Crystal; Case; Functional; Remark; Work function [eV]
SiTe2; atomically thin sheet, 2L, θ = 180°, Te atop Si; LDA; -; 4.87
TiSSe; atomically thin sheet, bilayer, parallel stacking, S over Se; PBE+D3(BJ); doubtful; 5.42
HfTe2; atomically thin sheet, bilayer, parallel stacking, Te over Hf; PBEsol; -; 4.75
IrO2; atomically thin sheet, bilayer, parallel stacking, O above subsurface O; r2SCAN+rVV10; -; 6.70